Calculated properties

[revPBE] manganese selenide MnSe (P6_3/mmc, #194) (remark: not the ground state): DOS spin polarization near E_F = -2.87 %, maximum local spin moment = 3.674 Bohr magnetons
[GGA-PBE] HfVCN (P4/mmm, #123), -2% biaxial strain in the (001) plane (remark: doubtful): DOS spin polarization near E_F = 7.83 %, maximum local spin moment = 0.189 Bohr magnetons, ΔE vs. the undeformed cell = 17.24 meV per atom
[GGA-PBE] praseodymium rhodium carbide PrRh3C2 (P6/mmm, #191): DOS spin polarization near E_F = 73.17 %, maximum local spin moment = 1.997 Bohr magnetons
[GGA-PBE] potassium lanthanum ruthenium oxide KLaRu2O6 (P4/mmm, #123) (remark: doubtful): DOS spin polarization near E_F = 12.67 %, maximum local spin moment = 0.337 Bohr magnetons